Simulation summary

When the reaction Mo(acac)3* → Mo(CH3C(O)CC(CH3)O)(acac)2* + H* on Mo(110) precovered with 9.1 O per nm² (1.75 nm² cell, acac: acetylacetonate) is calculated with RPBE//rev-vdW-DF2 (remark: the barrier may be too high, as the path starts above the reactants' lowest state; the reactant is unbound in this method, so this means little), the activation energy from the adsorbed reactant is 0.89 eV.
We ran DFT (r2SCAN) on Fe at the Ta position (Fe_Ta) in Ta₅N₆ [No. 193] (most favorable crystallographically distinct site) and found that its QTAIM atomic charge q(Fe) is 1.25 e, its μ(Fe) is 3.26 μ_B, its V_rel is -1.3 Å3, its shortest iron-nitrogen distance is 2.09 Å and its shortest iron-tantalum distance is 2.69 Å.
We ran r²SCAN+rVV10 on Mn in place of Ni at the NiAl(110)/2L graphene coincidence interface (substitution at the most open Ni site, coverage one solute per 1.04 nm², 9:20 surface-cell coincidence, twist 30°, graphene strained 0.8%/-1.2%) (remark: not checked against measurements; an idealized interface, with no sites tried inside the graphene) and found that its E_seg relative to a substitutional site in bulk NiAl (negative if bound) is -0.65 eV.
We ran LAK on r²SCAN geometries on an O atom (bonded to 1 Ga and 3 Zn; 2.85 Å from the defect) at an O vacancy holding one H (charge +1; as H on metal; the missing O was bonded to 1 Ga and 3 Zn; nearest metals Ga at 1.7 Å, Zn at 2.0 Å, Zn at 2.3 Å, Zn at 2.4 Å and Zn at 3.4 Å) in amorphous gallium zinc oxide with an atomic Ga:Zn ratio of 1:5 (remark: such values missed their lab check; a learned potential made the glass) and found that its ¹⁷O quadrupole coupling constant (C_Q) is 3.01 MHz.
When Ca single atom on a free-standing 1H-MoTe₂ monolayer with a single O-for-Te substitution in the top Te layer is calculated with rev-vdW-DF2 on r²SCAN+rVV10 geometries (remark: the same calculation in r2SCAN+rVV10 missed its lab check), the E_sheet + E_free atom − E_sheet+atom at the most stable site is 2.39 eV, the saddle-point energy for passing through, measured from the free-atom limit is 1.03 eV, the ΔE at the most stable site, relative to an adatom on the defect-free sheet is -1.43 eV and the relative energy of the pass-through transition state (zero: adatom on pristine sheet) is 1.99 eV.
When an O atom (of a hydroxyl; neighbours Ga at 1.85 Å (which has 4 O), In at 2.35 Å (6 O), In at 2.49 Å (6 O); H at 1.013 Å; 1.01 Å from the defect) at interstitial H (charge +1; as a hydroxyl; nearest metals Ga at 2.4 Å, In at 2.8 Å, Ga at 2.8 Å, In at 3.0 Å and Ga at 3.1 Å) in amorphous indium gallium oxide with an atomic In:Ga ratio of 1:2 is calculated with HSE06 ΔSCF on r²SCAN geometries (remark: a learned potential made the glass; without the cell's charged background, about 0.2 eV higher per unit of positive charge), the O 1s core-level shift (CLS) from the mean O binding energy in the pristine film is 1.23 eV.
We ran DFT (r2SCAN) on an O atom (bonded to 3 In; 3.94 Å from the defect) at interstitial H (charge +1; as a hydroxyl; nearest metals Zn at 2.5 Å, In at 2.7 Å, Zn at 2.7 Å, In at 2.8 Å and In at 3.5 Å) in a-In–Ga–Zn–O with cation ratio In:Ga:Zn = 2:1:2 (remark: not checked against measurements; a learned potential made the glass; includes a lasting rearrangement of the glass; without the cell's charged background, about 0.2 eV higher per unit of positive charge; with the core hole its sign may differ) and found that its initial-state contribution to the O 1s binding energy shift from the average over O atoms in the defect-free film is -0.52 eV and its initial-state O 1s core-level binding energy shift relative to the same atom in the defect-free structure is 0.06 eV.
When WF₆ adsorbed on α-quartz SiO₂(10-10) with 7.6 vicinal silanol groups per square nanometre (coverage 0.76 × 10¹⁴ cm⁻², molecular state) is calculated with ωB97M-V//r²SCAN+rVV10 (remark: the same calculation in r2SCAN+rVV10 missed its lab check), the adsorption energy (negative if bound) is -0.36 eV.
When a single Co atom adsorbed on Au(111) at a biaxial strain of −3% is calculated with transition-state theory on PBEsol with r²SCAN+rVV10's prefactor (remark: not checked against measurements), the per-path rate constant for hopping in the lowest-barrier direction at 25 °C is 1.2e+11 s⁻¹.
We ran r²SCAN + one-dimensional multiphonon theory with HSE06 coupling on F on C's site next to a vacancy of C in 4H-SiC [P63mc] (on the quasi-cubic site of C and the quasi-cubic site of C, net spin 1 μB at charge 0 and 0 μB at charge -1) (remark: the carrier changes its orbital on the way; one vibration describes it poorly; from an extrapolated curve; other routes probably dominate; such values missed their lab check badly, and real capture can be far faster) and found that its direct NMP hole capture cross section, 300 K, charge state -1 is 2.3e-16 cm².
When B at the Si position neighboring P at the Si position (B_Si–P_Si) in sinoite (disilicon dinitride oxide) (charge 0, C1 symmetry, atom: the defect's P, with 1 O and 3 N as neighbours) is calculated with DFT (r2SCAN), the Einstein wavenumber ν̃_E in the stiffest direction with the remaining atoms held fixed is 818 cm-1, the ν̃_E (intermediate-stiffness axis, all other atoms fixed) is 609 cm-1 and the lowest principal Einstein frequency of the atom with the rest of the lattice held fixed is 595 cm-1.
When the W(CH₃O)₂F₄ + CH₃OH → W(CH₃O)₃F₃ + HF TS (protolysis, gas phase) (on the singlet surface) is calculated with ωB97X-D3(BJ), the magnitude of ν_imag is 273 cm-1 and the net charge of the first reactant fragment from Hirshfeld population analysis is -0.04 e.
We ran HSE06 on r²SCAN geometries on an In atom (bonded to 6 O; 3.40 Å from the defect) at an O vacancy holding one H (charge +1; as H on metal; the missing O was bonded to 4 In; nearest metals In at 2.0 Å, In at 2.2 Å, In at 2.4 Å, In at 2.6 Å and In at 3.3 Å) in amorphous indium gallium oxide with an atomic In:Ga ratio of 3:1 (remark: such values missed their lab check, which had only other elements; a learned potential made the glass; the sign means little, as η is near 1) and found that its ¹¹⁵In NQCC (C_Q) is -154 MHz.
We ran r²SCAN+rVV10 on the band of the antisymmetric C-H stretch of CH3 bonded to O (2 modes per cell) at the reacting site before the step OMe* + H* → MeOH (earlier: MeOH dissociates at a bond to H) on uncovered (0001) face of ruthenium (A_cell = 1.0 nm²) (remark: not checked against measurements) and found that its IR intensity per cell with the field normal to the surface is 0.0 km/mol.
When SiH₂Cl₂* → SiH₂Cl* + Cl* on Ni/Si-terminated NiSi(111) with 1.9 Me-amd per nm² (1.54 nm² cell, Me-amd: N,N'-dimethylacetamidinate) is calculated with harmonic transition-state theory on r²SCAN+rVV10//rev-vdW-DF2 (remark: the same calculation in rev-vdW-DF2 missed its lab check on clean surfaces' barriers; the layer rearranges into a higher form than its reference, and a lower one may exist; the search may have missed a lower arrangement of the layer; getting through the layer probably has a higher barrier; an earlier saddle may be higher), the log10 of the site-normalized backward rate constant in s⁻¹ at unit coverages, 300 °C is 4.5.
When the band of the O-H stretch of hydrogen-bonded OH bonded to two Hf (one mode per cell) at the reacting site after the step O-H* + RuCp2 → O-Ru(C5H5)* + CpH on hydroxylated (-111)-oriented monoclinic HfO₂ surface with 2.3 × 10¹⁴ terminal and 2.3 × 10¹⁴ bridging OH per cm² (A_cell = 1.3 nm²) is calculated with r²SCAN+rVV10 (remark: the product may have lower forms), the average length of the bonds undergoing the stretching vibration is 0.989 Å, the Cartesian interatomic force constant along the bond is 37.4 eV/Å² and the hydrogen-to-oxygen distance in the hydrogen bond is 1.83 Å.
We ran r²SCAN molecular dynamics on the recoil ejection of W from the surface of initially bare W(110), then modified (added O: 4.7 per nm²) (kick along the outward normal to the W atom, which has 10 W-W and 2 W-O bonds to the surface and lies 1.15 Å below the highest atom, 0.85 nm² cell at 0 K, one trajectory after a recoil of 12.58 eV) and found that its normal component of the W kinetic energy after 15.43 fs is 10.74 eV, its normal component of the W kinetic energy after 32.27 fs is 8.73 eV, its normal component of the W kinetic energy after 47.24 fs is 7.55 eV, its normal component of the W kinetic energy after 68.24 fs is 5.64 eV, its normal component of the W kinetic energy after 89.24 fs is 4.18 eV and its normal component of the W kinetic energy after 116.24 fs is 2.38 eV.
When interstitial F (Fᵢ) in Hf (hafnium metal) [No. 194] (in equilibrium with HF and H₂ at 1 bar each, compound phases excluded) is calculated with r²SCAN+rVV10 on rescaled r²SCAN geometries (remark: not checked against measurements; beyond the dilute limit, so only a formal value), the log10 of the equilibrium concentration of dissolved F in atoms per host atom at 100 °C is 12.6, the log10 of the equilibrium concentration of dissolved F in atoms per host atom at 400 °C is 5.1 and the log10 of the equilibrium concentration of dissolved F in atoms per host atom at 800 °C is 1.6.
We ran optB86b-vdW on r²SCAN geometries on Co on Nb's site in NbSi2 [P6222] (remark: not checked against measurements) and found that its heat of solution of cobalt (references: bulk Co and bulk Nb) is 2.06 eV.
We ran rev-vdW-DF2 with HSE06 band edges on Sn at the Ga position (Sn_Ga) in Ga₇AlAs₈ [No. 216] (chemically ordered alloy, 4a site, 4 As neighbors, mean bond length 2.46 Å, elemental reservoirs) (remark: not checked against measurements) and found that its defect formation energy at mid-gap is 0.94 eV and its equilibrium charge state for a mid-gap Fermi level is 1 e.
We ran r²SCAN+rVV10 on the reaction H(g) + F* → HF(g) (abstraction by a radical) at a surface C atom on diamond (110) (H-terminated apart from the reacting site) (neighbouring C site occupied by H, cell area 1.07 nm²) and found that its transition-state Bader charge of the reacting C atom is 0.14 e, its transition-state Bader charge of the reacting F atom is -0.61 e and its transition-state Bader charge of the reacting H atom is 0.10 e.
When the etch step *NH + HF(g) → F (on 1 Ti) + *NH-H (HF splitting its H-F bond) on TiN(111), with a full layer of NH in the places of the next N (A = 0.93 nm² per surface cell) is calculated with rev-vdW-DF2//r²SCAN+rVV10 (remark: not checked against measurements), the adsorption energy before reaction (negative if bound) is -0.42 eV.
We ran DFT (r2SCAN) on interstitial H in amorphous In-Ge oxide (In:Ge = 5:1) (mean over samples) (remark: a learned potential made the glass; the activation energy is too high, to judge by measurements on In-Ga-Zn oxides) and found that its Em (long-range, from the deepest site), q = +1 is 1.17 eV.
We ran G0W0@ωB97X-D3(BJ)//ωB97X-D3(BJ) on gaseous Ta(NEtMe)3 (name: tris(ethylmethylamido)tantalum) (remark: not checked against measurements) and found that its EB of occupied level 19 (numbered from the HOMO, degenerate levels grouped) is 21.5 eV, its EB of occupied level 20 (numbered from the HOMO, degenerate levels grouped) is 23.8 eV and its EB of occupied level 21 (numbered from the HOMO, degenerate levels grouped) is 27.1 eV.
We ran HSE06 on r²SCAN geometries on an O atom (bonded to 2 In and 1 Ga; 3.11 Å from the defect) at an O vacancy with one H 3.3 Å away (charge -1; as H on metal; the missing O was bonded to 2 Ga and 1 Zn; the metals nearest to the vacant site are In at 1.5 Å, Ga at 1.8 Å, Zn at 2.1 Å, In at 3.2 Å and Ga at 3.3 Å) in a-In–Ga–Zn–O with cation ratio In:Ga:Zn = 1:2:1 (remark: such values missed their lab check; a learned potential made the glass; metals trap two of the electrons, and in HSE06 such forms are almost never as stable as charge +1) and found that its ¹⁷O quadrupole coupling constant (C_Q) is 5.00 MHz.
We ran r²SCAN-D4//ωB97X-D3(BJ) on the reactant complex for oxidative addition of PH₃ to Rh(acac)(CO) in the gas phase, giving RhH(acac)(PH₂)(CO) (singlet; acac: acetylacetonate) (remark: not checked against measurements) and found that its ΔH(298 K) relative to separated reactants is -204.6 kJ/mol.
We ran DFT (r2SCAN) on an O atom (bonded to 1 Ga and 3 Zn; 2.65 Å from the defect) at interstitial H (charge -1; as H on metal; nearest metals Zn at 1.7 Å, Zn at 1.7 Å, Ga at 2.6 Å, Ga at 3.0 Å and Zn at 3.6 Å) in a-In–Ga–Zn–O with cation ratio In:Ga:Zn = 1:3:2 (remark: not checked against measurements; a learned potential made the glass; usually not the lowest form at this charge; without the cell's charged background, about 0.2 eV higher per unit of positive charge; with the core hole its sign may differ) and found that its initial-state contribution to the O 1s binding energy shift from the average over O atoms in the defect-free film is -0.64 eV and its initial-state O 1s core-level binding energy shift relative to the same atom in the defect-free structure is -0.29 eV.
We ran r²SCAN+rVV10 on layered hexagonal (held flat) Al0.67Sc0.33N with Zn on 2.08% of the cation sites and Hf on 2.08% of the cation sites (stress-free, one quasi-random Al30Sc16HfZnN48 cell) (remark: not checked against measurements) and found that its ΔE relative to wurtzite is 67.6 meV per formula unit.
We ran r²SCAN ΔSCF on a Ga atom (with a share of the trapped electrons; neighbours O at 1.88, 1.88, 2.08 and 2.14 Å; nearest metal In at 2.71 Å; 1.79 Å from the defect) at an O vacancy with one H 2.3 Å away (charge -1; as H on metal; the missing O was bonded to 3 In and 1 Ga; the metals nearest to the vacant site are Ga at 1.8 Å, In at 2.1 Å, In at 2.3 Å, In at 2.7 Å and Zn at 3.0 Å) in amorphous In-Ga-Zn oxide (In:Ga:Zn = 3:1:2) (remark: not checked against measurements; a learned potential made the glass; the structure isn't a minimum in HSE06; it may ionize in a larger cell; metals trap two of the electrons, and in HSE06 such forms are almost never as stable as charge +1; without the cell's charged background, about 0.2 eV higher per unit of positive charge) and found that its Ga 2p core-level shift (CLS) from the mean Ga binding energy in the pristine film is -0.80 eV.
When interstitial N in bixbyite In2O3 [Ia-3] (charge +2, spin 1/2, about C1 symmetry, nucleus: O with 1 N at 1.34 Å and 2 In at 2.27 to 2.32 Å, 1.34 Å from the atom with the most spin) is calculated with r²SCAN on HSE06 geometries, the electric quadrupole interaction constant eQV_zz/h of O-17 is -11.2 MHz and the ∫(ρ↑ − ρ↓) dV over the atom's Voronoi cell is 0.155 electrons.
We ran r²SCAN+rVV10 on a shorted capacitor of polar (Pca21) Hf0.5Zr0.5O2 (001) between Mo(110) electrodes (8 cation planes thick, ordered alloy, bcc Mo strained to fit the film, abrupt single-domain model, polarization counted from cubic fluorite, with Ti in place of all the outermost cations at its top interface, at the top electrode) (remark: this method missed its lab check; includes any change in the interface's bonding) and found that its n-type SBH difference between polarization states (away from minus toward the electrode) is -0.99 eV and its λ_eff is -0.074 Å.
When an O atom (bonded to 2 In and 2 Zn at 1.95 to 2.47 Å) in amorphous indium zinc oxide with an atomic In:Zn ratio of 1:1 (quenched structure 5, no defects) is calculated with DFT (r2SCAN) (remark: such values missed their lab check; a learned potential made the glass), the ¹⁷O quadrupole coupling constant (C_Q) is 4.54 MHz and the electric field gradient asymmetry parameter is 0.41.